Simulation summary

* Si(111) surface with each topmost Si atom bonded to one H atom, etch step (*Si)3Si• + HCl(g) → (*Si)3SiCl + H(g) (the dangling bond taking Cl from HCl), in-plane cell area of 1.15 nm²: transition-state theory on RPBE//r2SCAN+rVV10 (remark: r2SCAN+rVV10 missed its lab check on barriers; semilocal DFT tends to lower or remove radicals' barriers) log10 reaction rate (s⁻¹ per free site, from gas, 1 Torr, 25 °C) -8.8, log10 reaction rate (s⁻¹ per free site, from gas, 1 Torr, 250 °C) -3.4, log10 reaction rate (s⁻¹ per free site, from gas, 1 Torr, 600 °C) -0.3